Computed values

RbN3 (R-3m, rhombohedral) | r2SCAN+rVV10 | magnetization M 0.00 μ_B/atom
Fe6C (C2/m, monoclinic) | r2SCAN | magnetization M 2.14 μ_B/atom
Hf2TeBr6 (P-1, triclinic) | r2SCAN+rVV10 | magnetization M 0.00 μ_B/atom
Li2Cu5S5 (P3m1, trigonal) | r2SCAN | magnetization M 0.04 μ_B/atom
Sr2Hf2Ta2O11 (C2/c, monoclinic) | HSE06 | magnetization M 0.00 μ_B/atom
NaLiMnTe2 (P3m1, trigonal) | r2SCAN | magnetization M 0.00 μ_B/atom
Ge2H6ICl (Cm, monoclinic) | rev-vdW-DF2 | magnetization M 0.00 μ_B/atom
NaTaF6 (Fm-3m, cubic) | PBE | magnetization M 0.00 μ_B/atom